Simulation summary

1. tetragonal TiTa2Co9 (P4/mmm): EAM (force field) bulk modulus 196 GPa